Crystal; Symmetry; System; experiment; Functional; Remark; Formation energy [eV]
hexagonal diamond Si; #194; neutral vacancy, 48-atom cell, from the pure elements; Si (Fd-3m): vacancy formation energy = 3.6 eV (EPR); SCC-DFTB (tight binding); -; 4.44
monoclinic TaTi2HfSi8; #6; neutral Ti-on-Si antisite defect (site 6 of 8), 24-atom cell, from the pure elements; -; DFT (r2SCAN); -; 0.07
Au2Bi; Fd-3m; neutral Bi vacancy, 24-atom cell, Bi-rich; -; DFT-PBE; doubtful; 0.91
orthorhombic Nb2SrBaO6; #65; neutral vacancy on the O sublattice (site 2 of 2), 30-atom cell, from the pure elements; -; DFT-PBEsol; -; 6.49
tetragonal SnZrSr2O6; #87; neutral vacancy on the Zr sublattice, 40-atom cell, from the pure elements; -; DFT-PBE; -; 16.24
tetragonal ordered AlAs0.5P0.5; #115; neutral vacancy on the As sublattice, 32-atom cell, from the pure elements; -; PET-OMat-S (machine-learned potential); -; 3.63
cubic Si4GeC3; #215; neutral vacancy on the Si sublattice, 32-atom cell, from the pure elements; -; PET-OMAD-S (machine-learned potential); -; 1.32
trigonal Al3PAsSb; #156; neutral Al-on-Sb antisite defect, 24-atom cell, from the pure elements; -; PBEsol+D3; doubtful: it includes the strain energy of another functional's geometry; 1.82
Ti3W3Sb2; R32; neutral Ti-on-Sb antisite, 32-atom cell, from the pure elements; -; DFT (r2SCAN); doubtful: it includes the strain energy of another functional's geometry; 0.60
HfWO4; P4/mmm; neutral Hf-on-W antisite, 24-atom cell, from the pure elements; -; PET-OMAD-S (machine-learned potential); -; -5.91
Ti2HfMoC4; P2/m; neutral Hf-on-Mo antisite, 32-atom cell, from the pure elements; -; DFT-PBE; -; -1.58
hexagonal AlInO3; #194; neutral vacancy on the Al sublattice, 30-atom cell, from the pure elements; -; MACE-MPA-0 (machine-learned potential); -; 11.17
ZrMoN2; P-6m2; neutral C interstitial, 32-atom cell, from the pure elements; -; SevenNet-l3i5 (machine-learned potential); -; 0.32
orthorhombic TaMo2TiS8; #25; neutral vacancy on the Mo sublattice (site 2 of 2), 24-atom cell, from the pure elements; -; PET-OMat-S (machine-learned potential); doubtful: it includes the strain energy of another functional's geometry; 5.71
rhombohedral SnCd5; #155; neutral vacancy on the Cd sublattice (next to 10 Cd and 2 Sn), 24-atom cell, Sn-rich; -; DFT (LDA); doubtful: it includes the strain energy of another functional's geometry; 0.41
Ge3Si2C; Cm; neutral C vacancy (next to 1 Ge and 3 Si), 36-atom cell, from the pure elements; -; LAK; doubtful: it includes the strain energy of another functional's geometry; -0.29
tetragonal ScYN2; #123; neutral Sc-on-Y antisite defect, 32-atom cell, from the pure elements; -; PET-OMat-S (machine-learned potential); -; -0.46
costibite CoSbS; -; neutral S-on-Co antisite defect, 24-atom cell, from the pure elements; -; SevenNet-0 (machine-learned potential); -; 0.98
SrCa2F6; I4/mmm; neutral Sr vacancy, 36-atom cell, from the pure elements; -; SevenNet-0 (machine-learned potential); -; 12.88
W3MoS2Se6; Cm; neutral Mo interstitial, 24-atom cell, from the pure elements; -; rev-vdW-DF2; -; 3.57
defect chalcopyrite In2ZnSe4; -; neutral In-on-Zn antisite defect, 35-atom cell, from the pure elements; -; DFT-PBEsol; doubtful: the cell, or its vacuum, may be too small for this result; 1.10
tetragonal CdAs2; #98; neutral interstitial H, 24-atom cell, As-rich; -; PBEsol+D3; doubtful: it includes the strain energy of another functional's geometry; 0.73
Ti2HfCN2; P-3m1; neutral C vacancy, 24-atom cell, from the pure elements; -; DFT (r2SCAN); -; 1.77
trigonal GeSi5; #156; neutral interstitial F, 24-atom cell, Ge-rich; -; DFT-PBEsol; -; -1.42
cubic Li; #229; neutral Li self-interstitial, 54-atom cell, from the pure elements; -; SevenNet-l3i5 (machine-learned potential); -; 0.51
rhombohedral InAlGa2O6; #146; neutral interstitial H, 40-atom cell, from the pure elements; -; TPSS; doubtful: it includes the strain energy of another functional's geometry; 2.35
Cu2GaAlO4; C2/m; neutral O vacancy (next to 3 Al and 1 Cu), under +2.4% of biaxial strain in the (10-10) plane, 32-atom cell, from the pure elements; -; DFT-PBEsol; -; 5.81
trigonal ordered In0.5Al0.5P; #156; neutral vacancy on the Al sublattice (site 1 of 2), 32-atom cell, from the pure elements; -; PBE+D4; doubtful; 4.72
rhombohedral AlGaSc2N4; #160; neutral Sc-on-Ga antisite defect, 32-atom cell, from the pure elements; -; DFT-PBE; -; -3.67
rhombohedral La2CCl; #166; neutral vacancy on the Cl sublattice, 28-atom cell, from the pure elements; -; LAK; doubtful: it includes the strain energy of another functional's geometry; 4.70
tetragonal Al6Co5Ru; #123; neutral interstitial O, 24-atom cell, from the pure elements; -; DFT-PBEsol; doubtful: it includes the strain energy of another functional's geometry; -0.66
hexagonal AgLa3SiS7; #173; neutral La self-interstitial, 24-atom cell, from the pure elements; -; r²SCAN+rVV10; doubtful: it includes the strain energy of another functional's geometry; 0.99